Computed values

Formula  Symmetry  Case  Functional  Remark  Result
tetragonal (P42/nmc) HfO2 with In on 6.25% of the cation sites and Nb on 6.25% of the cation sites  -  stress-free, one quasi-random Hf28In2Nb2O64 cell  r2SCAN meta-GGA  not checked against measurements; the tetragonal cell is distorted, and is tetragonal only on average  shortest lattice parameter of the pseudocubic cell 5.072 Å; b_pc (a_pc ≤ b_pc ≤ c_pc) 5.077 Å; longest pseudocubic axis 5.223 Å
glassy InGaZnO4  -  O atom (bonded to 1 In and 2 Ga; 3.57 Å from the defect) at an O vacancy holding two H (charge +2; as one H on metal and a hydroxyl; the missing O was bonded to 2 In and 1 Ga; nearest metals Ga at 1.8 Å, In at 2.1 Å, In at 3.0 Å, Ga at 3.7 Å and Ga at 3.7 Å)  r2SCAN meta-GGA  not checked against measurements; a learned potential made the glass; without the cell's charged background, about 0.2 eV higher per unit of positive charge; with the core hole its sign may differ  O 1s BE shift (initial state only) vs. mean O BE of the defect-free film 0.11 eV; initial-state ΔBE(O 1s) vs. the same atom without the defect 0.34 eV
hydroxylated In2O3 (bixbyite) (111), 3.4 bridging OH/nm^2  -  reaction OH* + MeSO3H → O3SMe* + H2O (surface group's replacement), 1.78 nm² surface cell  r²SCAN+rVV10  not checked against measurements; a barrierless path may exist; a higher saddle may lie on the way; a lower path may exist; the product isn't quite the equation's; the saddle covers only a later part of the step  barrier height with respect to the start of the path 0.13 eV; apparent barrier referenced to separated reactants -2.23 eV; reverse activation energy from the adsorbed products 0.35 eV; overall kinetic barrier for reaction and desorption (largest cumulative climb between any state and a later one) 1.05 eV
B3 aluminum arsenide  -  Au in an interstitial position (Au_{i})  DD-RSH-CAM  a lower state may be missing; this method missed its lab check  highest stable charge state 1 e; lowest charge state that is stable -1 e
La3Ir2  R-3  r2SCAN structure  r²SCAN + spin-orbit coupling + Boltzmann transport with a constant mean free path  the same calculation in r2SCAN missed its lab check; the structure isn't fully relaxed  effective carrier density derived from the magnitude of the averaged Hall coefficient at 295 K 2.79 ×10²² cm⁻³; Hall mobility per nm of mean free path at 295 K 0.606 cm²/Vs
amorphous In-Ga-Zn oxide (In:Ga:Zn = 2:2:1)  -  In atom (bonded to 6 O at 2.06 to 2.61 Å), defect-free, quenched sample 6  r2SCAN meta-GGA  such values missed their lab check, which had only other elements; a learned potential made the glass  C_Q (e²qQ/h) of ¹¹⁵In 298 MHz; electric field gradient asymmetry parameter 0.51
gaseous [Ge(NEt2)2]2  -  -  PBE0-D3(BJ)  -  smallest Ge-N interatomic distance, central atom to ligand 1.870 Å; max. Ge-N bond length (central atom to ligand) 2.117 Å; IAO charge on the central Ge 0.48 e; atoms-in-molecules (AIM) charge of the central Ge atom 1.11 e; central atom–central atom distance 3.154 Å
silicon carbide  P6_3mc, no. 186  V substituting for Si at the (0001) single Shockley-type stacking fault, (4,2) in Zhdanov notation,, 6H polytype, Zhdanov symbol read towards the Si-terminated face, charge state q = +1  HSE06 on r²SCAN geometries  not checked against measurements  dopant segregation energy at the site closest to the fault plane, taken from the side of the polar fault with the lower dopant energy, negative values meaning segregation is favored 0.030 eV; dopant segregation energy at the most favorable site near the fault, taken from the side of the polar fault with the lower dopant energy, negative values meaning segregation is favored 0.001 eV
N_O in the TiN(001)/a-ZrO2/TiN(001) stack  -  site coordinated to 1 Ti and 3 Zr, 2.1 Å from the electrode's surface plane at interface 1, 8.6×10¹³ cm⁻²  DFT (PBEsol)  one site in one model; includes another atom's leaving its site; includes a wider rearrangement of the stack; another form of the defect shifts it differently; the oxide holds a little charge at the Fermi level; only its sign was checked against measurements  shift of the metal/oxide barrier for electrons (positive toward higher effective work function) -0.12 eV
polar orthorhombic (Pca21) HfO2 with Al on 12.5% of the cation sites, Ge on 6.25% of the cation sites and compensating vacancies on 3.12% of the O sites  -  stress-free, one quasi-random Hf26Al4Ge2O62 cell  r²SCAN+rVV10  not checked against measurements; the polar phase is strongly distorted  ε_∞ (mean) 4.49
gas-phase dissociative electron attachment e⁻ + hfac → CF3C(O)CHCO + CF3⁻  -  parent molecule: the neutral radical of the hexafluoroacetylacetonato ligand  PBE0-D3(BJ)//ωB97X-D3(BJ)  not checked against measurements  minimum energy thermochemically required for the reaction at 0 K -0.58 eV
the aqueous equilibrium [Au(H2O)2]⁺ + C2H8N2 ⇌ [Au(C2H9N2)(OH)]⁺ + H2O  -  ligand, in any protonation state: ethylenediamine  LC-ωPBE-D3(BJ)/SMD//B3LYP-D4 with no outer waters  the same calculation in ωB97M-V/SMD missed its lab check; the method's mean absolute error on like measurements is 8.8 log units  log K for binding at 25 °C 18.3
adsorbate-free Cu(111) surface  -  ordered monolayer of the carboxylic acid C13H10O2 (R-COOH → RCOO* + ½ H2, R = biphenyl-4-yl), packing density 5.21 molecules/nm², 2 per supercell  BEEF-vdW on rev-vdW-DF2 geometries  this kind of calculation missed its lab check; such changes were mostly too negative  work function change upon coating -1.62 eV
Lu-substituted wurtzite GaN (50% cation-site substitution)  -  fully relaxed, one Ga24Lu24N48 SQS, uniform switching through the layered hexagonal (P6_3/mmc) structure  DFT-LDA  not checked against measurements  ferroelectric switching barrier 115.4 meV per formula unit; energy offset of the reversed-polarization state from the starting state, without dopant migration 3.6 meV per formula unit; P_s along c (ΔP/2) 97.1 μC/cm2
bare Ru(0001) versus amorphous Si3N4 with 4.3 F and 4.3 NH per nm²  -  initial uptake of tricarbonyl(trimethylenemethane)ruthenium after the inhibitor (dimethylamino)trimethylsilane (100 Pa; a full layer wherever it stays), precursor supplied at 10 Pa  transition-state theory on rev-vdW-DF2//r²SCAN+rVV10 (no better than guessing on published processes)  this method missed its lab check on sticking probabilities; first steps on ideal surfaces, not a film's selectivity; one patch of a glass that a learned potential made; the limits are for a further step that takes 1 s or no time; the slab has a lower form; this approach missed its lab check on selectivity; uptake on Ru(0001) is rough; uptake on fluorinated Si3N4 may be too low  lower limit of log10 of the uptake rate on Ru(0001) over that on fluorinated Si3N4 (250 °C) -3.1; lower limit of log10 of the uptake rate on Ru(0001) over that on fluorinated Si3N4 (350 °C) -2.7; upper limit of log10 of the uptake rate on Ru(0001) over that on fluorinated Si3N4 (250 °C) -0.2; upper limit of log10 of the uptake rate on Ru(0001) over that on fluorinated Si3N4 (350 °C) 0.5
aqueous binding of C2O4²⁻ to [Fe(H2O)6]²⁺ yielding [Fe(C2O4)(H2O)4] + 2 H2O  -  ligand, in any protonation state: oxalate  r²SCAN-D4/SMD//B3LYP-D4 with no outer waters  the same calculation in ωB97M-V/SMD missed its lab check; the method's mean absolute error on like measurements is 8.8 log units  log K for binding at 25 °C 14.3